Simulation summary

Formula, Symmetry, System, Method, Result
Ag2ZnSiO4, Pc, "S substituting for O (site 1 of 4), 1 in 16", B1WC, theoretical largest energy gap near the Fermi level 1.499 eV; theoretical energy gap between occupied and unoccupied states 1.499 eV
BaMg2Au, R3m, -, DFT (PBEsol), stiffness matrix element C13 19.05 GPa; stiffness matrix element C33 34.21 GPa; stiffness matrix element C44 10.52 GPa; Poisson's ratio (Voigt–Reuss–Hill average) 0.318; longitudinal acoustic velocity (polycrystalline average) 3.007 km/s; transverse acoustic velocity vT in polycrystalline form 1.554 km/s
MgHgZn2S4, I-42m, "P substituting for S, 1 in 16", hybrid DFT (HSE06), theoretical largest energy gap near the Fermi level 2.049 eV; theoretical energy gap between occupied and unoccupied states 0.000 eV
BaYMn4P4, P4/mmm, "Sb substituting for P (4-fold site), 1 in 16", PBEsol+DMFT, largest paramagnetic-state d-shell local moment at long times 2.068 μB; largest instantaneous d-shell magnetic moment 2.677 μB